Computed values

## dissociation of adsorbed HCOOH into adsorbed COOH and H on Rh(100)
harmonic transition-state theory on optB88-vdW//rev-vdW-DF2 results
remark: the same calculation in rev-vdW-DF2 missed its lab check on barriers
log10 of the forward rate constant in s⁻¹ (200 °C): 9.2
log10 of the forward rate constant in s⁻¹ (300 °C): 9.6
log10 of the forward rate constant in s⁻¹ (400 °C): 9.9
log10 of the backward rate constant in s⁻¹ (300 °C, per site at unit coverages): 3.8
log10 of the reaction probability per collision from the gas (300 °C): -0.2

## MoOF<sub>4</sub>* → MoOF<sub>3</sub>* + F* on Mo(110) precovered with 10.7 O/nm², 1.12 nm² surface supercell
harmonic transition-state theory on optB88-vdW//rev-vdW-DF2 results
remark: the same calculation in rev-vdW-DF2 missed its lab check on clean surfaces' barriers; the layer rearranges into a higher form than its reference, and a lower one may exist; an adsorbed state may be short-lived; the layer has a lower arrangement that the search missed
log10 of the forward rate constant in s⁻¹ (200 °C): 10.2
log10 of the forward rate constant in s⁻¹ (300 °C): 10.8
log10 of the forward rate constant in s⁻¹ (400 °C): 11.2